{"formula": "gaseous Hf(OSiH2OSiH2(cyclo[CHCHCHCHCH]))(N(CH3)2)3", "xc": "ωB97X-D3(BJ)", "dipole moment [D]": 2.52}
{"formula": "gaseous VH(vinyl)3", "case": "name: hydridotrivinylvanadium", "xc": "ωB97M-V without VV10//ωB97X-D3(BJ)", "dipole moment [D]": 2.07}
{"formula": "gaseous Ta(OH)F4", "xc": "ωB97X-D3(BJ)", "dipole moment [D]": 2.24}
{"formula": "gaseous In2(C5H10N)2(Me)4 (C5H10N has SMILES [NH-]C1CCCC1)", "case": "from the crystal with space group P21, hypothetical packing copied from the Al analogue", "xc": "rev-vdW-DF2", "dipole moment [D]": 0.05, "lowest harmonic vibrational frequency [cm^-1]": 16, "average indium–carbon bond length [Å]": 2.178, "average indium–nitrogen bond length [Å]": 2.257}
{"formula": "gaseous BBrF2", "xc": "ωB97X-D3(BJ)", "dipole moment [D]": 0.25}
{"formula": "gaseous Hf(CH3O)3F", "xc": "ωB97X-D3(BJ)", "dipole moment [D]": 2.87}
{"formula": "gaseous Mg2(hmds)2(C7H12N3)2 (C7H12N3 has SMILES C1CN=C2[N-]CCCN2C1)", "case": "from the crystal with space group Pbca, 4 formula units per primitive cell, an ordered model of a disordered crystal", "xc": "rev-vdW-DF2", "dipole moment [D]": 0.00, "average magnesium–nitrogen bond length [Å]": 2.096, "⟨d(Mg–Mg)⟩ for bridged pairs [Å]": 2.942}
{"formula": "gaseous RuH(CH2CHCHCH2)(SiHCl2)(CO)2", "xc": "ωB97X-D3(BJ)", "remark": "a species has a lower, rearranged form", "dipole moment [D]": 3.83}
{"formula": "gaseous CrO2ClI", "xc": "ωB97X-D3(BJ)", "dipole moment [D]": 1.09}
{"formula": "gaseous Ru(NH2NH)Cl3", "xc": "ωB97X-D3(BJ)", "dipole moment [D]": 6.36}